| Formula | Case | Method | Remark | log10(equilibrium coverage) of the molecularly adsorbed species at 250 °C, as a fraction of sites and with reactions neglected |
|---|---|---|---|---|
| methylated a-SiO2 representing SiOCH, with surface densities of 2.8 nm⁻² for Si-CH3 and 1.4 nm⁻² for OH | p-toluidine adsorbed, 1.45 nm² supercell, gas pressure 10 Pa | transition-state theory on rev-vdW-DF2//r²SCAN+rVV10 | not checked against measurements; one patch of a glass that a learned potential made; the slab may have a lower form | -5.4 |
| β-Si3N4(0001) with Si-H and NH surface densities of 6.0 and 6.0 nm⁻² | (dimethylamino)trimethylsilane adsorbed, 1.50 nm² supercell, gas pressure 10 Pa | transition-state theory on HSE06-D3(BJ)//r²SCAN+rVV10 | not checked against measurements | -7.7 |
| clean W(110) surface | dicarbonyl(methylcyclopentadienyl)(nitrosyl)molybdenum adsorbed, 1.13 nm² supercell, gas pressure 10 Pa | transition-state theory on optB88-vdW//r²SCAN+rVV10 | not checked against measurements; the adsorbed molecule has a nearly broken bond | 0.0 |